Calculated properties

[DFT (LDA)] monoclinic Mg₂Cd₂S₃Se (Cm) (remark: doubtful: it includes the strain energy of another functional's geometry): formation energy = -1.00 eV/atom
[DFT (LDA)] tetragonal YCu₄P₂ (P4₂/mnm), neutral point defect V_Y, 28-atom cell, from the pure elements (remark: doubtful: it includes the strain energy of another functional's geometry): formation energy = 4.20 eV
[PBEsol+D3] hexagonal InGa₄Bi (P6/mmm), (112̄0) facet, 9.5 Å film (remark: doubtful: it includes the strain energy of another functional's geometry): surface energy = 0.66 J/m2
[MACE-MPA-0 (machine-learned potential)] CoNi4Cu3 (P1): volume = 11.3 Å³/atom
[hybrid DFT (HSE06)] Ca4Pd3PtIn2 (P1): calculated band gap = 0.00 eV
[DFT (PBEsol)] GdFeSi (P4/nmm), neutral Fe vacancy, 24-atom cell: density of states within about 0.4 eV of the Fermi level = 0.931 states/eV per atom, spin polarisation near the Fermi level = -5.89 %, net spin moment of the cell = 59.02 μB, largest spin moment on one atom = 7.066 μB
[DFT (PBEsol)] Pt2Pd7 (P-62m), (10-10) surface, 13.1 Å film: density of states within about 0.2 eV of the Fermi level = 2.061 states/eV per atom
[DFT (PBEsol)] tetragonal In₃Te (P4/mmm), (110) facet, 11.1 Å film (remark: doubtful): density of states within about 0.2 eV of the Fermi level = 0.369 states/eV per atom
[optB88-vdW] monoclinic K₂CdCl₄ (C2/m), (100) facet, 22.9 Å film: electron affinity = 2.70 eV
[DFT (PBEsol)] cubic Ba₆HfO₈ (Fm3̄m), neutral point defect V_O (6-fold site), 30-atom cell (remark: doubtful: the moment doesn't fit the electron count, so bands are partly filled on this k-mesh): net spin moment of the cell = 0.870 μB, largest spin moment on one atom = 0.027 μB
[DFT (r2SCAN)] monoclinic silver antimonate (C2/m), neutral point defect Hᵢ, 30-atom cell, from the pure elements: formation energy = 0.31 eV
[DFT (r2SCAN)] orthorhombic Ti₁₆Cu₂Ag₉ (Fmm2), middle pair: density of states within about 0.4 eV of the Fermi level = 0.760 states/eV per atom, interaction energy of the pair (negative for attraction) = -0.139 eV
[Stillinger-Weber (force field)] monoclinic Cd₂Zn₄S₂Te₃Se (Cm): bulk modulus = 66 GPa
[AM05] tetragonal InAl₄P₅ (I4̄), (100) facet, 17.5 Å film (remark: doubtful: it includes the strain energy of another functional's geometry): surface energy = 1.49 J/m2
[HISS] hexagonal Nb₄AlSiC₂ (P6̄m2), (112̄0) facet, 6.3 Å film: work function = 3.79 eV
[hybrid DFT (HSE06)] monoclinic Ga₃Al₃PAs₅ (Pm), neutral point defect Alᵢ, 24-atom cell: calculated widest gap near the Fermi level = 0.805 eV, calculated gap between filled and empty levels = 0.000 eV
[hybrid DFT (HSE06)] trigonal BaAlP₂O₈ (P3̄m1), neutral point defect V_O (4-fold site), 36-atom cell, from the pure elements (remark: doubtful: it includes the strain energy of another functional's geometry): formation energy = -1.26 eV
[HSE03] phi-AgIn₂: calculated band gap = 0.00 eV; vs experiment: band gap = 0 eV (C16, a metal, no gap)
[WC] trigonal Al₆P₃AsSb₂ (P3m1), point defect Hg_Al (site 4 of 6), 1 in 18 (remark: doubtful: the moment doesn't fit the electron count, so bands are partly filled on this k-mesh): net spin moment of the cell = 0.556 μB, largest spin moment on one atom = 0.115 μB
[DFT (r2SCAN)] AuAgTe4 (P2/c), Se substituting for Te (4-fold site), 12.5% Se: lattice constant a = 8.938 Å, lattice constant b = 4.580 Å, lattice constant c = 10.11 Å, mean distance from the doped site to its 4 nearest neighbours = 2.848 Å, change in volume per atom = -2.377 %
[DFT (r2SCAN)] hexagonal Mg₁₄NbCu (P6̄m2), neutral point defect V_Mg (next to 10 Mg and 2 Nb), 48-atom cell: density of states within about 0.4 eV of the Fermi level = 0.449 states/eV per atom
[SevenNet-0+D3(BJ) (machine-learned potential)] LaAgSeTe (R-3m), (11-20) surface, 4.7 Å film: surface energy = 0.58 J/m2
[OFR2] tetragonal platinum (I4/mmm), (110) facet, 21.3 Å film (remark: doubtful: it includes the strain energy of another functional's geometry): surface energy = 1.67 J/m2; vs experiment: Pt (Fm-3m): mean surface energy = 2.28 J/m² (at the melting point)
[HISS+SOC] MgZn3Se3Te (R3m), (11-20) surface, 6.2 Å film: electron affinity = 3.15 eV